crystal  system  theory  remark  result
amorphous SiO2 with 1.4 free OH per nm²  one impact of a neutral 25 eV Xe atom, incident along the normal, on a line that passes 0.34 Å from O 0.6 Å below the top and 1.46 Å from Si 1.2 Å below the top, slab at 0 K  PBEsol on r2SCAN geometries  not checked against measurements; a longer run might end differently; one trajectory, not a mean; a learned potential made the glass  lasting energy change (of the relaxed slab holding the Xe and whatever left it, at rest, over the untouched slab and the free projectile) 0.08 eV
β-Si₃N₄(0001) covered with NH₂ (6.0 nm⁻²) and NH (6.0 nm⁻²)  one impact of a neutral 25 eV Ar atom, incident along the normal, aimed at a point 0.1 Å from the highest Si atom, on a line that passes 0.52 Å from H 0.9 Å above the top and 0.98 Å from N at the top, slab at 0 K  r2SCAN+rVV10 on r2SCAN geometries  not checked against measurements; one trajectory, not a mean  lasting energy change (of the relaxed slab and whatever left it, at rest, over the untouched slab and the free projectile) 1.56 eV
bare Cu(110)  one impact of a neutral 25 eV Ar atom, incident along the normal, on a line that passes 1.25 Å from Cu at the top and 1.01 Å from Cu 1.1 Å below the top, slab at 0 K  RPBE on r2SCAN geometries  not checked against measurements; one trajectory, not a mean  lasting energy change (of the relaxed slab and whatever left it, at rest, over the untouched slab and the free projectile) 0.22 eV
Si(100)-(2×1) surface with all dimers doubly occupied by Cl (one per dimer atom)  one impact of a neutral 25 eV He atom, polar angle 0°, aim 0.1 Å from highest Si, trajectory clearing Cl at 1.9 Å above the top by 0.75 Å and Si at the top by 0.10 Å, T_slab = 0 K  r²SCAN  not checked against measurements; one trajectory, not a mean  lasting energy change (of the relaxed slab and whatever left it, at rest, over the untouched slab and the free projectile) 3.91 eV